First-principles data

1. BaMgCu (P-62m): PET-OMAD-S (machine-learned potential) isotropic shear modulus μ (Hill approximation) 7.61 GPa, Young's modulus (Voigt–Reuss–Hill average) 20.94 GPa, second-order elastic constant C11 31.05 GPa, second-order elastic constant C12 25.91 GPa, second-order elastic constant C13 24.50 GPa, second-order elastic constant C33 45.90 GPa
2. Bi4Te3SeS2 (Cm, No. 8): PET-MAD-S 1.6+D3(BJ) (machine-learned potential) isotropic shear modulus μ (Hill approximation) 20.16 GPa, Young's modulus (Voigt–Reuss–Hill average) 50.17 GPa, maximum zone-centre vibrational frequency of the computational cell 196.4 cm-1, mixing enthalpy with respect to C2/m Bi2Te2S and C2/m Bi2Se2S 1.076 meV atom⁻¹, ν (Hill average) 0.245
3. In5P4Sb (I-4): MACE-MPA-0 (machine-learned potential) isotropic shear modulus μ (Hill approximation) 25.32 GPa, Young's modulus (Voigt–Reuss–Hill average) 66.80 GPa, second-order elastic constant C11 89.40 GPa, second-order elastic constant C12 43.97 GPa, second-order elastic constant C13 51.07 GPa, second-order elastic constant C33 82.73 GPa
4. Hf2WCr3 (R-3m, No. 166): MACE-MPA-0 (machine-learned potential) isotropic shear modulus μ (Hill approximation) 81.11 GPa, Young's modulus (Voigt–Reuss–Hill average) 216.8 GPa, second-order elastic constant C11 316.9 GPa, second-order elastic constant C12 153.7 GPa, second-order elastic constant C13 168.1 GPa, second-order elastic constant C33 392.5 GPa
5. Ga2BAs2Sb (Imm2): DFT (PBEsol) isotropic shear modulus μ (Hill approximation) 52.88 GPa, Young's modulus (Voigt–Reuss–Hill average) 129.5 GPa, ν (Hill average) 0.225, longitudinal sound velocity vl (polycrystalline) 5.162 km/s, vt (polycrystal) 3.076 km/s, Debye temperature from elastic constants 368.1 K
6. CuZn2Al (I4/mmm, No. 139): PET-OMAD-S (machine-learned potential) isotropic shear modulus μ (Hill approximation) 19.59 GPa, Young's modulus (Voigt–Reuss–Hill average) 55.58 GPa, second-order elastic constant C11 147.6 GPa, second-order elastic constant C12 110.5 GPa, second-order elastic constant C13 79.70 GPa, second-order elastic constant C33 189.2 GPa
7. Rb2AsOF5 (I4mm, No. 107): r2SCAN meta-GGA isotropic shear modulus μ (Hill approximation) 8.52 GPa, Young's modulus (Voigt–Reuss–Hill average) 22.56 GPa, second-order elastic constant C11 34.10 GPa, second-order elastic constant C12 14.84 GPa, second-order elastic constant C13 15.78 GPa, second-order elastic constant C33 30.69 GPa
8. ScInSi2O7 (C2, No. 5): MACE-MPA-0 (machine-learned potential) isotropic shear modulus μ (Hill approximation) 64.73 GPa, Young's modulus (Voigt–Reuss–Hill average) 169.8 GPa, maximum zone-centre vibrational frequency of the computational cell 1083 cm-1, ν (Hill average) 0.311, longitudinal sound velocity vl (polycrystalline) 7.630 km/s, vt (polycrystal) 3.992 km/s
9. Cr3Mo3Ge2 (R32, No. 155): SevenNet-l3i5 (machine-learned potential) isotropic shear modulus μ (Hill approximation) 71.12 GPa, Young's modulus (Voigt–Reuss–Hill average) 193.2 GPa, maximum zone-centre vibrational frequency of the computational cell 301.5 cm-1, mixing enthalpy with respect to Pm-3n Cr3Ge and Pm-3n Mo3Ge 48 meV atom⁻¹, ν (Hill average) 0.358, longitudinal sound velocity vl (polycrystalline) 6.007 km/s
10. Sr2PbSnO (P4/mmm): optPBE-vdW isotropic shear modulus μ (Hill approximation) 26.41 GPa, Young's modulus (Voigt–Reuss–Hill average) 66.81 GPa, ν (Hill average) 0.265, longitudinal sound velocity vl (polycrystalline) 3.609 km/s, vt (polycrystal) 2.041 km/s, Debye temperature from elastic constants 225.0 K
11. YScInN3 (Pmmn, No. 59): PET-OMat-S (machine-learned potential) isotropic shear modulus μ (Hill approximation) 97.32 GPa, Young's modulus (Voigt–Reuss–Hill average) 243.9 GPa, ν (Hill average) 0.253, longitudinal sound velocity vl (polycrystalline) 6.927 km/s, vt (polycrystal) 3.984 km/s, Debye temperature from elastic constants 558.5 K
12. FeCu4Se4 (I-42m, No. 121): MACE-MPA-0 (machine-learned potential) isotropic shear modulus μ (Hill approximation) 26.07 GPa, Young's modulus (Voigt–Reuss–Hill average) 67.27 GPa, second-order elastic constant C11 74.08 GPa, second-order elastic constant C12 41.06 GPa, second-order elastic constant C13 42.88 GPa, second-order elastic constant C33 79.27 GPa
13. MgCo2O3 (Immm, No. 71): PET-OMat-S (machine-learned potential) (remark: not the ground state) isotropic shear modulus μ (Hill approximation) 86.38 GPa, Young's modulus (Voigt–Reuss–Hill average) 218.3 GPa, maximum zone-centre vibrational frequency of the computational cell 571.8 cm-1, ν (Hill average) 0.264, longitudinal sound velocity vl (polycrystalline) 7.073 km/s, vt (polycrystal) 4.008 km/s
14. VCo2Ni3 (Cm, No. 8): SevenNet-0 (machine-learned potential) isotropic shear modulus μ (Hill approximation) 56.45 GPa, Young's modulus (Voigt–Reuss–Hill average) 152.4 GPa, maximum zone-centre vibrational frequency of the computational cell 278.4 cm-1, mixing enthalpy with respect to C2/m VNi5 and C2/m VCo5 32.95 meV atom⁻¹, ν (Hill average) 0.350, longitudinal sound velocity vl (polycrystalline) 5.290 km/s
15. MgHfNiCu (F-43m, No. 216): SevenNet-0 (machine-learned potential) isotropic shear modulus μ (Hill approximation) 28.91 GPa, Young's modulus (Voigt–Reuss–Hill average) 80.58 GPa, second-order elastic constant C11 152.1 GPa, second-order elastic constant C12 113.2 GPa, second-order elastic constant C44 37.73 GPa, ν (Hill average) 0.394
16. RbTl2ClBr2 (Cm): PET-OMat-S (machine-learned potential) isotropic shear modulus μ (Hill approximation) 6.82 GPa, Young's modulus (Voigt–Reuss–Hill average) 17.76 GPa, maximum zone-centre vibrational frequency of the computational cell 128.2 cm-1, mixing enthalpy with respect to P-3m1 Tl3ClBr2 and P-3m1 Rb3ClBr2 -0.631 meV atom⁻¹, ν (Hill average) 0.302, longitudinal sound velocity vl (polycrystalline) 2.207 km/s
17. B2Al3In3Sb4As4 (C2): PET-OMat-S (machine-learned potential) isotropic shear modulus μ (Hill approximation) 29.69 GPa, Young's modulus (Voigt–Reuss–Hill average) 76.07 GPa, maximum zone-centre vibrational frequency of the computational cell 490.2 cm-1, mixing enthalpy with respect to Cmm2 BAl3Sb2As2 and Cmm2 BIn3Sb2As2 15.68 meV atom⁻¹, ν (Hill average) 0.281, theoretical Vickers hardness (Hv, empirical model) 4.484 GPa
18. Sc2TaNbO8 (Immm, No. 71): MACE-MPA-0 (machine-learned potential) isotropic shear modulus μ (Hill approximation) 86.31 GPa, Young's modulus (Voigt–Reuss–Hill average) 223.2 GPa, maximum zone-centre vibrational frequency of the computational cell 762.6 cm-1, ν (Hill average) 0.293, longitudinal sound velocity vl (polycrystalline) 7.282 km/s, vt (polycrystal) 3.939 km/s
19. Zn2Cu3NiSe8 (Imm2): PET-OMat-S (machine-learned potential) isotropic shear modulus μ (Hill approximation) 20.12 GPa, Young's modulus (Voigt–Reuss–Hill average) 55.43 GPa, maximum zone-centre vibrational frequency of the computational cell 239.6 cm-1, mixing enthalpy with respect to F-43m Zn5NiSe8 and F-43m Cu5NiSe8 8.485 meV atom⁻¹, ν (Hill average) 0.378, longitudinal sound velocity vl (polycrystalline) 4.122 km/s
20. AuAlSeS (Cm, No. 8): HSE06 hybrid DFT isotropic shear modulus μ (Hill approximation) 28.16 GPa, Young's modulus (Voigt–Reuss–Hill average) 75.19 GPa, mixing enthalpy with respect to R-3m AuAlS2 and R-3m AuAlSe2 6.567 meV atom⁻¹, ν (Hill average) 0.335, longitudinal sound velocity vl (polycrystalline) 4.156 km/s, vt (polycrystal) 2.070 km/s
21. Nb2Pt (I4/mcm, No. 140): MACE-MPA-0 (machine-learned potential) isotropic shear modulus μ (Hill approximation) 62.23 GPa, Young's modulus (Voigt–Reuss–Hill average) 170.3 GPa, second-order elastic constant C11 312.9 GPa, second-order elastic constant C12 220.8 GPa, second-order elastic constant C13 134.8 GPa, second-order elastic constant C33 341.3 GPa
22. Ca3InN3 (Cmcm, No. 63): DFT (PBEsol) isotropic shear modulus μ (Hill approximation) 45.99 GPa, Young's modulus (Voigt–Reuss–Hill average) 115.1 GPa, ν (Hill average) 0.252, longitudinal sound velocity vl (polycrystalline) 5.932 km/s, vt (polycrystal) 3.418 km/s
23. Ba2GeNAs (P21/m, No. 11): DFT (PBEsol) isotropic shear modulus μ (Hill approximation) 21.68 GPa, Young's modulus (Voigt–Reuss–Hill average) 55.97 GPa, ν (Hill average) 0.291, longitudinal sound velocity vl (polycrystalline) 3.625 km/s, vt (polycrystal) 1.968 km/s, Debye temperature from elastic constants 221.0 K
24. Ba3AlO (Pm-3m, No. 221): MACE-MPA-0 (machine-learned potential) isotropic shear modulus μ (Hill approximation) 20.35 GPa, Young's modulus (Voigt–Reuss–Hill average) 50.31 GPa, second-order elastic constant C11 59.20 GPa, second-order elastic constant C12 18.05 GPa, second-order elastic constant C44 20.20 GPa, ν (Hill average) 0.236